DFT results

- LuHf2Zr in Pmm2, #25: DFT-PBE density of states within about 0.2 eV of the Fermi level 0.804 states/eV per atom, mean Fermi velocity 2.828 10⁵ m/s, shear modulus (Hill average) 53.71 GPa, Young's modulus (Hill average) 134.5 GPa, Poisson's ratio (Hill average) 0.252, longitudinal speed of sound in a polycrystal 3.861 km/s